According to PBEsol, AgH2OCl (No. 51) ((001) plane strained biaxially by +2%) (remark: doubtful) has a hole effective mass (harmonic mean over directions) of 0.947 m_0.
At the vdW-DF3-opt2 level, GaAlSTeSe (P1) shows a hole effective mass (harmonic mean over directions) of 0.543 m_0.
At the PBEsol level, Zn4SnTe5 (No. 44) (remark: doubtful) shows a hole effective mass (harmonic mean over directions) of 0.462 m_0.
According to r2SCAN, Li6UO6 (R-3m) (+3% biaxial strain in the (0001) plane) (remark: doubtful: two programs disagree under PBEsol) has a hole effective mass (harmonic mean over directions) of 2.533 m_0.
At the r2SCAN+D3(BJ) level, C4H8CuN2O4 (No. 14) (at p = 4 GPa) shows a hole effective mass (harmonic mean over directions) of 3.435 m_0 and a largest local magnetic moment (spin contribution) of 0.668 μ_B.
According to AM05, double perovskite strontium aluminum niobate (remark: doubtful) has a hole effective mass (harmonic mean over directions) of 1.138 m_0.
According to mBEEF, B4NP2As (No. 25) has a hole effective mass (harmonic mean over directions) of 0.304 m_0.
According to HSE06, Y3ScO6 (No. 146) (+1.6% [0001] uniaxial strain, lateral dimensions fixed) (remark: doubtful) has a hole effective mass (harmonic mean over directions) of 2.393 m_0.